Calculated properties

interstitial O in a-InGaZnO₄ at a reduced density of 5.53 g/cm³, at a site where it rests at charge 0 as a peroxide ion, with O bonded to Zn at 2.06 Å, Ga at 2.28 Å, In at 2.38 Å, and O bonded to Zn at 2.01 Å, In at 2.19 Å, Fermi level at the conduction band minimum, against ½O2 / r2SCAN (remark: a learned potential made the glass; not checked against measurements, and a related check on crystals missed; a single hole may be bound too weakly; one site in one model) / E^f (q = -1): -0.10 eV
Rh(Me-amd)(CO)2 adsorbed on Rh(111) precovered with 10.2 O per nm², 1.57 nm² cell, Me-amd: N,N'-dimethylacetamidinate / rev-vdW-DF2 / intra-adsorbate C–C bond length: 1.48 Å / longest C–O bond in the adsorbed species: 1.17 Å
wurtzite AlN (space group P63mc), Si on Al's site next to a vacancy of Al, charge 0, spin 1, about C1 symmetry, nucleus: Al with 4 N at 1.87 to 1.90 Å, 1.87 Å from the atom with the most spin / DD-PBE0 on HSE06 geometries / ²⁷Al nuclear quadrupole coupling constant (NQCC): 3.07 MHz / net unpaired spin inside the atomic Voronoi polyhedron: 0.000 electrons
fivefold-coordinated site on ScF₃(100), ligand transfer F* + GaCl3 → Cl* + GaFCl2, which hands Cl to a top Sc atom (originally bonded to 5 F), A = 1.62 nm² per surface cell / rev-vdW-DF2//r2SCAN+rVV10 (remark: not checked against measurements) / energy of the deepest minimum found relative to the separated reactants: -1.86 eV / ΔE_rxn from the most strongly bound state found to the separated products: 2.33 eV
vitreous Zr₂Al₂O₇, reaction Al-O + H2 → Al-H + H-O of one molecule with one Al-O bond, at one 1.81 Å bond selected for low product energy, attacked Al coordinated by 5 O, leaving O by 2 Al and 1 Zr, its other bonds at 104° and 136° to the breaking bond / rev-vdW-DF2 on r2SCAN+rVV10 geometries (remark: barely checked against measurements; a learned potential made the glass; probably about 0.2 eV too low, to judge by coupled cluster on molecules; the search is unsure in glasses with a metal; the attacked bond doesn't fully break) / transition-state energy relative to the gas-phase molecule and pristine glass: 1.86 eV / activation energy E_a from the lowest-energy pre-reaction state at the bond: 0.85 eV
CHCHNH₂(ads) → CHCHNH(ads) + H(ads) on Al-terminated NiAl(100) / harmonic transition-state theory on optB88-vdW//rev-vdW-DF2 (remark: the same calculation in rev-vdW-DF2 missed its lab check on barriers) / log10 k_f(200 °C) in s⁻¹: 2.2 / log10 k_f(300 °C) in s⁻¹: 4.2 / log10 k_f(400 °C) in s⁻¹: 5.7 / log10 of the reverse rate coefficient in s⁻¹ per surface site at 300 °C, for unit coverages of the reacting species: -1.7
reaction CH3OH* → CH3* + OH* on Mo(110) precovered with 1.1 PhMe per nm², lateral cell area: 1.75 nm² / optB88-vdW//rev-vdW-DF2 (remark: the same calculation in rev-vdW-DF2 missed its lab check on clean surfaces' barriers; any barrier to entering the layer is left out) / transition-state energy relative to the gas-phase reactant: 0.10 eV
Al(CH₃)₃(ads) on RuAl(110) with Al/Ru termination / detailed balance with unit sticking on r2SCAN+rVV10//rev-vdW-DF2 (remark: the same calculation in rev-vdW-DF2 missed its lab check on binding energies; the slab's lower magnetic state isn't used) / log10 of the desorption rate constant in s⁻¹ at 200 °C: -4.0 / log10 of the desorption rate constant in s⁻¹ at 300 °C: -0.2 / log10 of the desorption rate constant in s⁻¹ at 400 °C: 2.5